L12 Al3Y by r2SCAN → ε′(633 nm) 7.6, imaginary part of the dielectric constant at a wavelength of 633 nm 35
GaIn4Mg in Pmmm, no. 47 by r2SCAN → ε′(633 nm) -39, imaginary part of the dielectric constant at a wavelength of 633 nm 21
Ga4Pt3PdBa2 in P-4m2, no. 115 by r2SCAN → ε′(633 nm) -8.2, imaginary part of the dielectric constant at a wavelength of 633 nm 14
La2Rh4Ge3Si in P-4m2 by r2SCAN → ε′(633 nm) -1.7, imaginary part of the dielectric constant at a wavelength of 633 nm 13
Zr3LaBa4O12 in Im-3m, no. 229 by r2SCAN → ε′(633 nm) 3.0, imaginary part of the dielectric constant at a wavelength of 633 nm 0.13
Pt4Hf3 in R-3, no. 148 by r2SCAN → ε′(633 nm) 1.7, imaginary part of the dielectric constant at a wavelength of 633 nm 20
Hf3AuN2 in P63/mmc, no. 194 by r2SCAN → ε′(633 nm) -7.7, imaginary part of the dielectric constant at a wavelength of 633 nm 16
PtPd4Nb2 in C2/m, no. 12 by r2SCAN → ε′(633 nm) 11, imaginary part of the dielectric constant at a wavelength of 633 nm 27
Pd2SrGe in R-3m, no. 166 by r2SCAN → ε′(633 nm) -4.3, imaginary part of the dielectric constant at a wavelength of 633 nm 6.9
Pd2IrNb2 in Immm, no. 71 by r2SCAN → ε′(633 nm) 2.9, imaginary part of the dielectric constant at a wavelength of 633 nm 28
Al2Th2C3 in Pnnm, no. 58 by r2SCAN → ε′(633 nm) 16, imaginary part of the dielectric constant at a wavelength of 633 nm 18
In3Pt12Hf in P4/mmm, no. 123 by r2SCAN → ε′(633 nm) 7.7, imaginary part of the dielectric constant at a wavelength of 633 nm 38
TiRuSb in Pnma by r2SCAN → ε′(633 nm) 10, imaginary part of the dielectric constant at a wavelength of 633 nm 25
Ru6Zr5Y in Cmmm, no. 65 by r2SCAN → ε′(633 nm) 2.1, imaginary part of the dielectric constant at a wavelength of 633 nm 22
GaNi2LaN in Cmcm, no. 63 by r2SCAN → ε′(633 nm) -4.6, imaginary part of the dielectric constant at a wavelength of 633 nm 18
La2IrAgZn4 in Amm2 by r2SCAN → ε′(633 nm) -3.7, imaginary part of the dielectric constant at a wavelength of 633 nm 19
PtTi in Pnma, no. 62 by r2SCAN → ε′(633 nm) 6.8, imaginary part of the dielectric constant at a wavelength of 633 nm 23
Ti5NbAl4 in P4/mmm by r2SCAN → ε′(633 nm) -1.9, imaginary part of the dielectric constant at a wavelength of 633 nm 25
Ga3Pd4YSr2 in P-4m2, no. 115 by r2SCAN → ε′(633 nm) -7.4, imaginary part of the dielectric constant at a wavelength of 633 nm 11
Ga8Pt2Ir in C2/m, no. 12 by r2SCAN → ε′(633 nm) 1.8, imaginary part of the dielectric constant at a wavelength of 633 nm 19
PdRhMg4La2 in Amm2, no. 38 by r2SCAN → ε′(633 nm) -3.3, imaginary part of the dielectric constant at a wavelength of 633 nm 21
Ir3Hf2Ca in P4/mmm, no. 123 by r2SCAN → ε′(633 nm) -5.5, imaginary part of the dielectric constant at a wavelength of 633 nm 14
AlRhSc in P-62m, no. 189 by r2SCAN → ε′(633 nm) -1.8, imaginary part of the dielectric constant at a wavelength of 633 nm 17
BiAuPdRh in F-43m, no. 216 by r2SCAN → ε′(633 nm) -2.9, imaginary part of the dielectric constant at a wavelength of 633 nm 19
Ga2Cu3Pt3 in Pmmm, no. 47 by r2SCAN → ε′(633 nm) -6.9, imaginary part of the dielectric constant at a wavelength of 633 nm 21
Zr6Pd7Ga16 in Fm-3m by r2SCAN → ε′(633 nm) 3.7, imaginary part of the dielectric constant at a wavelength of 633 nm 25
Sr2Pd3SnAs4 in P-4m2 by r2SCAN → ε′(633 nm) 1.1, imaginary part of the dielectric constant at a wavelength of 633 nm 12
Pd5Sb in C2/m, no. 12 by r2SCAN → ε′(633 nm) -8.6, imaginary part of the dielectric constant at a wavelength of 633 nm 18
Zn5Pt2Ca in Immm, no. 71 by r2SCAN → ε′(633 nm) -13, imaginary part of the dielectric constant at a wavelength of 633 nm 17
ZnNi2Ti in Fm-3m, no. 225 by r2SCAN → ε′(633 nm) 13, imaginary part of the dielectric constant at a wavelength of 633 nm 23
Ca6In2N in Fm-3m by r2SCAN → ε′(633 nm) 3.6, imaginary part of the dielectric constant at a wavelength of 633 nm 16
Au5Pd5Ba2 in Pmmm, no. 47 by r2SCAN → ε′(633 nm) 2.4, imaginary part of the dielectric constant at a wavelength of 633 nm 20